Computed values

Crystal	Space group	Case	Method	net spin moment [Bohr magnetons per atom]
Ru-Pt-Pd-Cu compound RuPtPdCu	#216	-	LDA	0.42
PuIr$_3$B$_2$ (plutonium iridium boride)	#191	+2.4% biaxial strain in the (0001) plane	r2SCAN	0.89
MnIr2Al3	P4/mmm	-2.4% biaxial strain in the (110) plane	PBEsol	0.25
Zr5MnSb3	P63/mcm	spins alternating (0001) planes	PBEsol	0.00